Calculated properties

- amorphous SiO2 with 4.1 OH/nm², bis(cyclopentadienyl)dimethylhafnium adsorbed on a full inhibitor layer of trimethoxy(propyl)silane (bound by Si(nPr)(OMe)3 + H* → SiC5H13O2* + CH4O; 2.8 per nm²), less one molecule per cell,, simulation cell cross-section 1.45 nm²: transition-state theory on optB88-vdW//r²SCAN+rVV10 (remark: not checked against measurements; one patch of a glass that a learned potential made; the slab has a lower form; with estimated vibrations) Arrhenius activation energy of molecular desorption (250 °C) 0.96 eV, log10 of the rate constant of molecular desorption in s⁻¹ (150 °C) 6.4, log10 of the rate constant of molecular desorption in s⁻¹ (250 °C) 8.6, log10 of the rate constant of molecular desorption in s⁻¹ (350 °C) 10.1